## alpha-Al2O3, complex of a substitutional Hf impurity at the Al site and a substitutional F impurity at the O site, charge +1, spin 1/2, about C1 symmetry, nucleus: Al with 6 O at 1.84 to 2.00 Å, 3.61 Å from the atom with the most spin
PBEsol on HSE06 geometries results
remark: the isotropic part lacks core polarization
²⁷Al isotropic hyperfine coupling constant: 24.2 MHz
²⁷Al anisotropic hyperfine constant b (A∥ = a + 2b): 1.00 MHz

## AlN, complex of a missing N atom and a substitutional S impurity at the N site, charge +1, spin 1/2, about C1 symmetry, nucleus: Al with 4 N at 1.88 to 1.89 Å, 6.02 Å from the atom with the most spin
DD-PBE0 on HSE06 geometries results
remark: the isotropic part lacks core polarization
²⁷Al isotropic hyperfine coupling constant: 14.8 MHz
²⁷Al anisotropic hyperfine constant b (A∥ = a + 2b): 1.39 MHz